Simulation summary

1. SiH$_{2}$I$_{2}$(a) → SiH$_{2}$I(a) + I(a) on Si-terminated CoSi$_{2}$(111) predosed to a coverage of 5.4 Co atoms/nm², periodic surface cell of 1.12 square nanometres: harmonic transition-state theory on RPBE//rev-vdW-DF2 (remark: the saddle has no imaginary mode on a rigid slab; the barrier may be too low, as DFT didn't follow the whole path; an earlier saddle may be higher) log10 of the site-normalized backward rate constant in s⁻¹ at unit coverages, 300 °C -0.3, log10 of the reactive sticking probability at 300 °C 0.0